Simulation summary

Formula; Symmetry; System; Functional; Remark; Result; observed
HBr-treated TiO2 anatase (101) (bare before treatment, 3.4 HBr/nm² adsorbed); -; reaction HBr(g) → HBr(surface, split or whole), surface unit cell of 1.16 nm²; RPBE//r2SCAN+rVV10; not checked against measurements; "integral reaction energy at this coverage, averaged from zero coverage -0.48 eV; mean ΔE_rxn from 2.6 nm⁻² up to this coverage -0.50 eV"; -
NiSi; Pnma; MnP-type structure, axes b < a < c, in tension along [001], other stresses relaxed; r2SCAN; -; min. phonon freq. (12.5% tensile strain, small-supercell q-points, excl. Γ acoustic modes, imaginary if < 0) 0.86 THz; -
Cu(557) surface; Fm-3m; off-cut from (111), not reconstructed; PBEsol; not checked against measurements; specific surface energy 1.75 J/m²; Cu (Fm-3m): mean surface energy 1.72 J/m² (solid at melting point)
rutile TiO2 with 1 Al for Ti and 1 interstitial H in 8 formula units; -; lowest arrangement found, (110) film clamped to the lattice of SnO2, space group P1; DD-PBE0 on r2SCAN+rVV10 geometries; not checked against measurements; computed band gap 3.84 eV; -
wurtzite AlN with 41.7% Sc on the cation sublattice; -; zero stress, one Al28Sc20N48 SQS supercell, best unconstrained minimum-energy path found for switching 48 f.u.; r2SCAN+rVV10; "not checked against measurements; its saddle is one of uniform reversal"; ferroelectric switching barrier 37.7 meV per formula unit; -
alpha-quartz SiO2; -; C–N defect pair (C_Si–N_O), charge -1, C1 symmetry, local vibrational mode: the highest of 4, shared by the defect's C and N; HSE06 at r2SCAN's lattice; "its lab check passed, but had no case like this; the structure may be metastable in r2SCAN"; harmonic wavenumber 1462 cm-1; -
wurtzite Ga0.75Sc0.25N with Lu on 16.7% of the cation sites; -; stress-free, one quasi-random Ga28Sc12Lu8N48 cell; PBEsol; not checked against measurements; "static dielectric constant perpendicular to c at fixed strain 11.45; static k value along c at fixed strain 15.40"; -
wurtzite AlN with Y on 25% of the cation sites; -; stress-free, one quasi-random Al36Y12N48 cell; r2SCAN+rVV10; the same calculation in HSE06 missed its lab check; computed band gap (counting any defect levels) 3.36 eV; -
the gas-phase dissociative ionization e⁻ + LaCl2Br → LaCl2 + Br⁺ + 2 e⁻; -; -; CCSD(T)//ωB97X-D3(BJ); not checked against measurements; thermochemical onset at 0 K 16.32 eV; -
gaseous Zr(NMe2)3⁻; -; singlet, anion of: tris(dimethylamido)zirconium; ωB97X-D3(BJ); more diffuse functions might bind the anion more; "Zr–N distance (center to ligand) 2.073 Å; bond angle ∠(N–Zr–N) 120 degrees"; -
gaseous ZrBr3⁻; -; triplet, anion of: zirconium tribromide; r2SCAN-D4//ωB97X-D3(BJ); "the singlet is spin-contaminated, so the true gap may differ much; a ground state's spin is unsure"; ΔE_elec(singlet − triplet) 0.07 eV; -
gaseous HfCl(NH2)3; -; name: triamidochlorohafnium; ωB97X-D3(BJ); -; zero-point vibrational energy 2.050 eV; -
TiI4 + AlCl3 → TiClI3 + AlCl2I (gas-phase ligand exchange); -; -; ωB97X-D3(BJ); -; "reaction entropy change ΔS at 298 K and a pressure of 1 bar 26.7 J/(mol K); vibrational zero-point term in ΔrH 0.0 kJ/mol"; -
YIrGe2; Immm; crystal structure from r²SCAN, cell edges a, b, c in order of increasing length; r2SCAN + SOC + Boltzmann transport with a constant mean free path; not checked against measurements; "transverse orbital magnetoresistance Δρ/ρ at Bλ = 100 T nm (averaged over three axes) 1.7 %; transverse orbital magnetoresistance Δρ/ρ at Bλ = 1000 T nm (averaged over three axes) 44 %; three-axis-averaged longitudinal orbital magnetoresistance at Bλ = 100 T·nm 0.61 %; three-axis-averaged longitudinal orbital magnetoresistance at Bλ = 1000 T·nm 17 %"; -
gas-phase reaction [CH3][N]1[SiH]2[N]([CH3])[C]12[CH3] → [CH3][N]1[Si]2[N]([CH3])[C]12[CH3] + H; -; -; ωB97M-V//PBE0-D3(BJ); not checked against measurements; heat of reaction, ΔH, at 298 K 307.1 kJ/mol; -
otherwise bare Si(001)-(2×1) with one C atom immediately beneath the site; -; "reaction SiH2Cl* → SiH2* + Cl* (decomposition of an adsorbed fragment; the group's Cl moves to a surface Si atom that is two bonds from its site, and its Si atom bonds to a surface Si atom that is two bonds from its site) at the two atoms of one dimer (Si-SiH2Cl and Si-Cl), surface cell area 2.36 nm²"; r2SCAN+rVV10; "a state with two lone dangling bonds may have a lower, spin-polarized form; other bonds change too"; zero-point vibrational energy (ZPVE) correction to the reaction energy -0.02 eV; -
a-InGaZnO4 (6.9 OH/nm²); -; "surface In atom (bonded to 4 O, and to O of the adsorbate; 1.4 Å below the adsorbate-free surface's top heavy atom) beside reacted CO2 (turned into CHO3 (with OH from the slab, on In and Zn)), coverage 0.86 × 10¹⁴ cm⁻²"; PBEsol ΔSCF on r2SCAN+rVV10 geometries; "its lab check passed, but had no case like this; one small patch, and a learned potential made the glass; the surface is metastable, as it has a lower form; its calibration, in a metal, may not carry over; other products may be lower"; In 3d5/2 binding energy (referenced to the vacuum level of the adsorbate-free surface, calibrated to one measured line) 449.65 eV; -
the reaction CNH2* → NH2* + C* on Al/Co-terminated CoAl(110); -; -; harmonic transition-state theory on RPBE//rev-vdW-DF2; -; "200 °C forward rate constant, log10(k/s⁻¹) -3.4; 300 °C forward rate constant, log10(k/s⁻¹) -0.5; 400 °C forward rate constant, log10(k/s⁻¹) 1.5; log₁₀(k_−1/s⁻¹), reverse step, per site with θ = 1 for each reacting adsorbate, T = 300 °C 5.4"; -
Nb; Im-3m; free-standing 0.79 nm diameter [100] nanowire, 9 atoms per repeat; PBEsol on rescaled r2SCAN geometries; this method missed its lab check on elements' work functions; work function Φ 3.96 eV; -
gas-phase dissociation InCl(OMe)⁻ → InCl + OCH3⁻; -; -; ωB97M-V//ωB97X-D3(BJ); not checked against measurements; D(0 K) 2.50 eV; -
bare Mo(110); -; "TaCl5 adsorbed on a full inhibitor layer of aniline (bound by aniline → C6H6N* + ½ H2; 2.6 per nm²), less one molecule per cell,, 1.54 nm² cell"; transition-state theory on optB88-vdW//r2SCAN+rVV10; "not checked against measurements; with estimated vibrations"; "Arrhenius activation energy of molecular desorption at 400 °C 3.29 eV; base-10 logarithm of the rate constant for desorption of the intact molecule in s⁻¹ at 250 °C -14.1; base-10 logarithm of the rate constant for desorption of the intact molecule in s⁻¹ at 400 °C -7.0; base-10 logarithm of the rate constant for desorption of the intact molecule in s⁻¹ at 550 °C -2.5"; -
H-passivated Si(111) surface with one H per top-layer Si; -; ordered monolayer of the alkene C4H8 (Si-H* + R-CH=CH2 → Si-CH2CH2R*, R = ethyl), grafting density 3.91 molecules/nm², 2 per simulation cell; rev-vdW-DF2; not checked against measurements; "SAM formation energy per molecule vs the unfunctionalized surface and gas-phase precursor (negative if exothermic) -1.55 eV; monolayer formation energy per unit area from the uncoated surface and the gas (negative if favourable) -6.1 eV/nm²"; -
Si at the Σ9 (221)[1-10] symmetric tilt boundary in face-centred cubic Rh; -; solute in place of Rh, solute density per area 4.62 nm⁻²; r2SCAN + Landauer transport; "this method missed its lab check on pure metals' clean boundaries; may not be converged"; "ΔRA relative to the clean boundary 0.158 fΩ m²; specific resistance 0.562 fΩ m²; mean reflection coefficient for electrons 55.9 %; Landauer conductance divided by cross-sectional area 0.9955 ×10¹⁵ S/m²"; -
Pt; Fm-3m; interstitial C atom at an intrinsic stacking fault (ISF) on (111); r2SCAN; not checked against measurements; E_seg at the most favorable fault site, negative for attraction to the fault -0.207 eV; -
monoclinic HfO2; -; S–Sr defect pair (S_O–Sr_Hf), charge +4, at a 3-fold site of O, C1 symmetry, atom: the defect's S, with 3 O, 3 Hf and 1 Sr as neighbours; r2SCAN; -; "highest local vibrational mode (LVM) frequency with only this atom allowed to move 653 cm-1; middle principal Einstein frequency of the atom with the rest of the lattice held fixed 617 cm-1; Einstein-oscillator wavenumber ν̃_E for one atom vibrating along its axis of smallest force constant in an otherwise rigid lattice 560 cm-1"; -
isolated system of one neutral germanium atom and one neutral tin atom; -; sign convention: + for a positive Sn end, state: lowest found; scalar-relativistic r2SCAN; -; "electric dipole moment μ(r = 1.3 Å) 0.36 D; electric dipole moment μ(r = 1.4 Å) 0.44 D; electric dipole moment μ(r = 1.5 Å) 0.52 D; electric dipole moment μ(r = 1.6 Å) 0.59 D; electric dipole moment μ(r = 1.8 Å) 0.72 D; electric dipole moment μ(r = 2 Å) 0.58 D"; -
gaseous (SiH2O)3⁺; -; doublet, cation of: cyclotrisiloxane; ωB97X-D3(BJ); -; "minimum Hirshfeld spin population of an individual SiH2 moiety 0.01; maximum Hirshfeld spin on an individual SiH2 fragment 0.84"; -
AlCl3 adsorbate on a bare m-ZrO2(-111) slab; -; 0.75 intact molecules per nm²; RPA+rSE@PBEsol//r2SCAN+rVV10; "not checked against measurements; counts from the monomer, though the vapour can be largely dimers; at best metastable, as a reacted form is lower in r2SCAN+rVV10"; E_ads (negative for stable adsorption) -3.39 eV; -
reaction CH3CF2CH3(g) → CH3CF2CH2(g) + H(g); -; parent molecule: 2,2-difluoropropane; B2GP-PLYP-D3(BJ)//ωB97X-D3(BJ); not checked against measurements; BDE at 0 K 4.35 eV; -
WSi2; -; step edge parallel to [1-11] between (110) terraces, C11b structure, unreconstructed, one layer high, from the vicinal (2 1 -1) surface with terraces 5.9 Å wide, second lowest-energy edge termination in PBEsol at midway chemical potentials, whose least coordinated atom is Si with 5 neighbours, with 1 more Si atom per period than the crystal and its terraces would have; PBEsol; such dipoles came out smaller than the few measured ones; dipole moment per step-edge period μ_step (positive for a work function decrease) -0.528 D; -
Pca2₁ Hf0.5Zr0.5O2 with 3.12% Ca on cation sites, compensated by vacancies on 1.56% of O sites; -; (111) film, +1% biaxial strain, Zr16Hf15CaO63 SQS cell, single domain, axis 1 = long axis, axis 3 ∥ P (fluorite reference); r2SCAN+rVV10; not checked against measurements; piezoelectric strain coefficient d33,f of a clamped thin film, normal to the film plane -1.31 pm/V; -
amorphous carbon-doped silicon oxide (SiCOH) with a methyl/Si molar ratio of two thirds (represented by Si27C18O45H54); -; reaction Si-CH3 + H2S → Si-SH + CH4 of one molecule with one Si-CH3 bond, attack on Si bonded to 3 O and 1 C, cleaving one 1.84 Å bond to C that carries 3 H and 1 Si, at 110°, 111° and 111° to that bond, site chosen for low product energy; rev-vdW-DF2 on r2SCAN+rVV10 geometries; "not checked against measurements; the glass is a bond-switching model"; relative energy ΔE of the reactant complex (free gas + empty glass = 0) -0.33 eV; -